Within r2SCAN, a defect pair of an yttrium monovacancy and an oxygen monovacancy in cubic yttrium oxide (Ia-3) (net charge -3, on the yttrium lattice site with 6 Y–O bonds of 2.28 Å) (remark: such values missed their lab check, which had only other elements) is found to have an initial-state Y 3d core-level shift (CLS) in binding energy vs. pristine bulk, mean over 2 atoms 2.8 Å from the defect centre of -0.90 eV, an initial-state Y 3d core-level binding energy shift relative to the pristine crystal for an atom 3.1 Å from the defect center of -0.57 eV, an initial-state Y 3d core-level binding energy shift relative to the pristine crystal for an atom 3.5 Å from the defect center of -1.00 eV, an initial-state Y 3d core-level binding energy shift relative to the pristine crystal for an atom 3.7 Å from the defect center of -0.98 eV and an initial-state Y 3d core-level shift (CLS) in binding energy vs. pristine bulk, mean over 2 atoms 4.4 Å from the defect centre of -1.02 eV.